{"formula": "w-AlN", "case": "Ge–Mg defect pair (Ge_Al–Mg_Al), charge 0, atom: Mg with 4 N at 2.01 to 2.05 Å, part of the defect", "xc": "DFT-r2SCAN", "ground-state partial charge on magnesium from Bader analysis [e]": 1.62}
{"formula": "Si1 Ti1", "sg": "Pnma, no. 62", "case": "vacancy-assisted Mg migration, Si-site substitution plus Si vacancy, b < c < a cell convention", "xc": "DFT-r2SCAN", "Bader charge on Mg at the saddle point [e]": 1.60, "local magnetic moment on Mg in the transition state [μB]": 0.01, "relaxation volume at the saddle point [Å3]": 8.7, "d_min(Mg-Si) at the TS [Å]": 2.54, "d_min(Mg-Ti) at the TS [Å]": 2.92}
{"formula": "B2 Ta1", "sg": "P6/mmm, no. 191", "case": "Mg hopping between interstitial positions", "xc": "DFT-r2SCAN", "Bader charge on Mg at the saddle point [e]": 1.52, "local magnetic moment on Mg in the transition state [μB]": 0, "relaxation volume at the saddle point [Å3]": 22.1, "d_min(Mg-B) at the TS [Å]": 1.91, "d_min(Mg-Ta) at the TS [Å]": 2.23}
{"formula": "Ni3 Si1", "sg": "Pm-3m, no. 221", "case": "Mg hopping between interstitial positions", "xc": "DFT-r2SCAN", "QTAIM charge of Mg in the ground-state configuration [e]": 1.61, "magnetic moment of Mg in the lowest-energy state [μB]": 0.01, "defect relaxation volume in the ground state [Å3]": 24.4, "shortest Mg-Ni distance in the lowest-energy state [Å]": 2.51, "shortest Mg-Si distance in the lowest-energy state [Å]": 2.65}
{"formula": "adsorbate-free Mo (110) facet", "case": "Mg atom (bonded to 4 C, and to 3 Mo of the surface) of intact adsorbed MgCp2, at a coverage of 0.89/nm²", "xc": "r²SCAN on r²SCAN+rVV10 geometries", "remark": "partly dissociated, with a bond stretched by over 18%", "initial-state Bader charge of Mg (no core hole) [e]": 1.47, "Bader atomic charge q(Mg) in the core-hole final state, hole charge counted [e]": 0.99, "gain in QTAIM electron population of the adsorbate due to the core hole (exaggerates the charge transfer)": 1.47}
{"formula": "W2C", "sg": "P-31m", "case": "Mg on W's site", "xc": "DFT-r2SCAN", "Bader charge on Mg [e]": 1.66, "magnetic moment on the Mg atom [μB]": 0, "Ω_rel [Å3]": 1.0, "d_min(Mg-C) [Å]": 2.14}
{"formula": "Cd1 Se1", "sg": "P63mc, no. 186", "case": "magnesium on a cadmium site at an I2-type (0001) stacking fault, net charge 0 e", "xc": "r²SCAN (VASP)", "Bader charge of Mg at the site nearest the fault plane [e]": 1.6, "minimum Mg–Se separation for the site nearest the fault plane [Å]": 2.581, "distance of the Mg atom from its nominal position when occupying the site nearest the fault plane [Å]": 0.00, "QTAIM charge of Mg at a site remote from the fault [e]": 1.6, "shortest Mg–Se bond length far from the fault [Å]": 2.582, "distance of the Mg atom from its ideal site in the bulk-like region far from the fault [Å]": 0.00}
{"formula": "alpha-quartz SiO2", "sg": "P3221", "case": "Ga on Si's site next to Mg on Si's site, charge -1, atom: Mg with 4 O at 1.81 to 2.02 Å, part of the defect", "xc": "DFT-r2SCAN", "ground-state partial charge on magnesium from Bader analysis [e]": 1.68}